formula, symmetry, case, theory, result
ScAg2, I4/mmm, on the lattice of ScCu2, PBEsol, mean nearest-neighbour distance 2.680 Å; ⟨d⟩ from the Ag site to its 14 NNs 2.855 Å
Sc4AlN5, R-3m, +5.4% shear strain between [11-20] and [0001], PBEsol, mean nearest-neighbour distance 2.136 Å; shortest N nearest-neighbour distance 2.046 Å; maximum distance from N to its first-shell neighbors 2.264 Å
orthorhombic Pb2SSe2Sn, Immm, "+1.5% uniaxial strain along [100], other dimensions held", PBEsol, mean nearest-neighbour distance 2.976 Å; shortest Se nearest-neighbour distance 2.988 Å; maximum distance from Se to its first-shell neighbors 3.088 Å
trigonal Ge2Te5Ti2, P-3m1, "+1.5% biaxial strain in the (11-20) plane, other dimensions held", rev-vdW-DF2, mean nearest-neighbour distance 2.830 Å; shortest Ge nearest-neighbour distance 2.924 Å; maximum distance from Ge to its first-shell neighbors 2.926 Å
tetragonal Nb2Ru3Ta, P4/mmm, "-3.6% biaxial strain in the (100) plane, other dimensions held", PBE, mean nearest-neighbour distance 2.669 Å; shortest Ta nearest-neighbour distance 2.651 Å; maximum distance from Ta to its first-shell neighbors 2.651 Å
hexagonal FeS2Se2V, P-6m2, on the lattice of FeTaS2Se2, rVV10, mean nearest-neighbour distance 2.433 Å; ⟨d⟩ from the V site to its 6 NNs 2.424 Å
TaN, P-6m2, on the lattice of WN, PBE, mean nearest-neighbour distance 2.205 Å; ⟨d⟩ from the Ta site to its 6 NNs 2.205 Å
TiWO5, I4mm, on the lattice of HfWO5, PBEsol, mean nearest-neighbour distance 1.895 Å; ⟨d⟩ from the Ti site to its 5 NNs 1.961 Å